Computed values

According to r2SCAN+U and HSE06, Co3ZnF8 [No. 21] has an ε(0) of 4.8.